Simulation summary

monoclinic GeO4Zr (space group P21/c, #14); LAK (remark: doubtful: it includes the strain energy of another functional's geometry); formation energy: -2.76 eV per atom